formula, system, theory, highest power factor over relaxation time (300 K) [×10¹⁰ W/(m K² s)], highest power factor over relaxation time (600 K) [×10¹⁰ W/(m K² s)], highest power factor over relaxation time (900 K) [×10¹⁰ W/(m K² s)]
rhombohedral cadmium titanate, electrons, HSE06 with spin–orbit coupling, 23, 39, 47